PdSi on an InP(001) substrate by r²SCAN with HSE06 band edges (remark: this method failed a lab check: a barrier's change between two contacts on one III–V crystal; this method failed a lab check: a barrier's change between two nitrides or other such compounds on Si or Ge) => electron barrier 0.45 eV, hole barrier 0.89 eV
monolayer MoS2 on Rh(110) by r²SCAN+rVV10 with HSE06 band edges (remark: this method failed a lab check: a barrier's change between two contacts, against spectra) => electron barrier 0.833 eV, hole barrier 1.244 eV
P4/mmm CoPt(100) on R-3m KTbS2(10-11) by r²SCAN+rVV10 with HSE06 band edges (remark: this method failed a lab check: a barrier's change between two metals on one substrate; 4f levels left out) => electron barrier 1.50 eV, hole barrier 1.64 eV
Pt7Cu on 6H-SiC(0001) by r²SCAN with HSE06 band edges (remark: this method failed its lab check) => electron barrier 1.70 eV, hole barrier 1.21 eV
V5Si3 on a Si(110) substrate, with segregated Pd by r²SCAN with HSE06 band edges (remark: this method failed its lab check) => electron barrier 0.69 eV, hole barrier 0.43 eV
film of TiSi2(010) [Fddd] on GaSe(0001) [P6_3/mmc] by r²SCAN+rVV10 with HSE06 band edges (remark: this method failed a lab check: a barrier's change between two metals on one substrate) => electron barrier 0.45 eV, hole barrier 1.35 eV
TiGa3 on a ZnO(10-10) substrate by r²SCAN with HSE06 band edges (remark: this method failed its lab check) => electron barrier -0.27 eV, hole barrier 2.77 eV
CoGa on an InP(001) substrate by r²SCAN with HSE06 band edges (remark: this method failed a lab check: a barrier's change between two contacts on one III–V crystal; this method failed a lab check: a barrier's change between two nitrides or other such compounds on Si or Ge) => electron barrier 0.39 eV, hole barrier 0.94 eV
P-3m1 HfTe2(0001) on F-43m LiAlSi(110) by r²SCAN+rVV10 with HSE06 band edges (remark: this method failed a lab check: a barrier's change between two metals on one substrate) => electron barrier 0.45 eV, hole barrier 0.01 eV
amorphous Hf0.8Er0.2O1.9 on InP by r²SCAN with hybrid band edges (remark: a learned potential made the glass; this method failed its lab check; 4f levels left out) => electron barrier 2.725 eV, hole barrier 2.181 eV
film of PtIn2(110) on CaSO4(100) by r²SCAN+rVV10 with HSE06 band edges (remark: this method failed a lab check: a barrier's change between two metals on one substrate) => electron barrier 3.72 eV, hole barrier 4.50 eV
film of PdGa(100) on AlGaN2(010) [wurtzite (10-10)] by r²SCAN+rVV10 with HSE06 band edges (remark: this method failed a lab check: a barrier's change between two metals on one substrate) => electron barrier 2.19 eV, hole barrier 2.20 eV